| Crystal | Space group | System | Method | Volume per atom [Å³ per atom] |
|---|---|---|---|---|
| NaLaAg2Zn2 | Cm | -1.6% uniaxial strain along [010] | PET-MAD-S 1.6 (machine-learned potential) | 21.5 |
| Bi2TeSe | P3m1 | +2% biaxial strain in the (0001) plane | PET-OMat-S+D3(BJ) (machine-learned potential) | 31.9 |
| MoTiC | P3m1 | +1% uniaxial deformation along [0001] | DFT (PBEsol) | 12.4 |
| TiSnCa$_2$O$_6$ | P4/mmm | - | rigid-ion Morse (force field) | 12.2 |